transition-state theory with Eckart tunneling on r2SCAN-D4//ωB97X-D3(BJ) run on gas-phase reaction of the iridium amidinate complex Ir(Me-amd)(CO)2 with NH2 to form Ir(CH3NC(CH2)NCH3)(CO)2 and NH3, Me-amd: N,N'-dimethylacetamidinate (remark: not checked against measurements) finished: log10(k∞/cm³ molecule⁻¹ s⁻¹) at 100 °C = -13.9, log10(k∞/cm³ molecule⁻¹ s⁻¹) at 200 °C = -13.8, log10(k∞/cm³ molecule⁻¹ s⁻¹) at 300 °C = -13.6, log10(k∞/cm³ molecule⁻¹ s⁻¹) at 400 °C = -13.5
collision-limit rate theory on CCSD(T)//ωB97X-D3(BJ) run on protonolysis reaction NiHCl(g) + H2(g) → NiH2(g) + HCl(g) (remark: the same calculation in ωB97M-V missed its lab check on rates; no saddle was found, and the real rate may be far lower; a large T1 diagnostic; a ground state's spin is unsure; one step's saddle wasn't found in DFT) finished: base-10 logarithm of an upper limit to the limiting high-pressure rate constant k∞ in cm³ molecule⁻¹ s⁻¹ at 100 °C = -28.7, base-10 logarithm of an upper limit to the limiting high-pressure rate constant k∞ in cm³ molecule⁻¹ s⁻¹ at 200 °C = -24.5, base-10 logarithm of an upper limit to the limiting high-pressure rate constant k∞ in cm³ molecule⁻¹ s⁻¹ at 300 °C = -21.7, base-10 logarithm of an upper limit to the limiting high-pressure rate constant k∞ in cm³ molecule⁻¹ s⁻¹ at 400 °C = -19.8
G0W0@ωB97X-D3(BJ)//ωB97X-D3(BJ) run on gaseous TaCl4(NC4H8), name: tetrachloro(pyrrolidino)tantalum (remark: not checked against measurements) finished: binding energy of the occupied level numbered 25 from the HOMO, degenerate sets counted once = 25.0 eV, binding energy of the occupied level numbered 26 from the HOMO, degenerate sets counted once = 28.8 eV
HISS run on beta-Ga2O3 (space group No. 12), vacancy–Ca defect pair (V_{O}–Ca_{Ga}), Ga site with 4 O neighbours at a mean 1.84 Å and O site with 3 Ga neighbours at a mean 1.91 Å, magnetic moment 2 μ_B at q = +3 and 1 μ_B at q = +2 (remark: such values missed their lab check) finished: emission bandwidth at 0 K for electron capture by a center of charge +3 = 0.60 eV
r2SCAN+rVV10 run on HCl/a-HfO2 at 1.7 HCl adsorbed per nm², with 6.7 OH per nm² before adsorption, removal of one surface atom as H2O(g), simulation cell with a 1.20 nm² cross-section parallel to the surface (remark: not checked against measurements; a rebuilt layer, which a real surface needn't reach; an upper bound; one patch of a glass that a learned potential made) finished: minimum removal energy over the sites sampled, any ligands coming from the surface = 1.69 eV
HSE run on Si, Sn–Se defect pair (Sn_{Si}–Se_{Si}), charge +1, spin 1/2, about C3v symmetry, nucleus: Si with 4 Si at 2.35 to 2.36 Å, 3.87 Å from the atom with the most spin, mean of 3 alike (remark: probably depends on the cell's size; the isotropic part lacks core polarization) finished: ²⁹Si A-tensor principal component of least magnitude = -7.09 MHz, intermediate-magnitude principal value of the ²⁹Si hyperfine tensor = -7.32 MHz, largest-magnitude principal value of the ²⁹Si hyperfine tensor = -8.97 MHz
TASK run on W on Hf's site near the interface of amorphous HfO2 on amorphous SiO2, 0.3 Å into the amorphous HfO2 from interface 2, at a site bonded to 7 O (remark: one site in one model; shallow levels aren't counted; includes a wider rearrangement of the stack) finished: stable charge state at the VBM of amorphous HfO2 = 2 e, stable charge q with the Fermi energy at the amorphous HfO2 conduction-band edge = -4 e
DD-r2SCAN run on MgO, Pt on the Mg site (Pt_{Mg}), M_tot = 2 μ_B at q = 0, M_tot = 1 μ_B at q = -1 finished: acceptor ionization energy (0/-) = 6.03 eV, (0/-) CTL below the CBM = 2.59 eV